Simulation summary

Compound, Symmetry, Case, Method, Root-mean-square displacement of Ga along one axis at 298 K by r2SCAN [Å]
NiGa5, I4/mcm, element: Ga, "r2SCAN, harmonic", 0.106